Q: What does DFT-r2SCAN give for Y2NiIn8 in P4/mmm?
A: The nearest neighbours (Ni–In) is 2.72 Å, the nearest neighbours (In–In) is 2.90 Å and the nearest neighbours (Y–In) is 3.22 Å.

Q: What does r2SCAN+rVV10 give for YLa2CaSb4 in P2/m, #10?
A: The nearest neighbours (Y–Sb) is 3.14 Å, the nearest neighbours (Ca–Sb) is 3.18 Å and the nearest neighbours (La–Sb) is 3.22 Å.

Task: estimate the r2SCAN+rVV10 result for C10H8Cu3I3N2S in P-1.
Answer: nearest neighbours (Cu–I) 2.58 Å

Task: estimate the DFT-r2SCAN result for Sn2PdRh2 in P4/mbm, #127.
Answer: nearest neighbours (Rh–Sn) 2.64 Å and nearest neighbours (Pd–Sn) 2.83 Å

Task: estimate the r2SCAN+rVV10 result for Rb2Sn2(NH3) in P21/c.
Answer: nearest neighbours (N–H) 1.02 Å, nearest neighbours (Sn–Sn) 2.91 Å and nearest neighbours (Rb–N) 3.01 Å

Task: estimate the DFT-r2SCAN result for AlMn8Hf3 in P3m1, #156.
Answer: nearest neighbours (Mn–Mn) 2.47 Å, nearest neighbours (Mn–Al) 2.88 Å and nearest neighbours (Hf–Mn) 2.91 Å

Task: estimate the r2SCAN+rVV10 result for AcNa5Br8 in I-4, #82.
Answer: nearest neighbours (Na–Br) 2.89 Å and nearest neighbours (Ac–Br) 3.05 Å

Q: What does DFT-r2SCAN give for Sm6IO12 in R-3, #148?
A: The nearest neighbours (I–O) is 2.03 Å and the nearest neighbours (Sm–O) is 2.27 Å.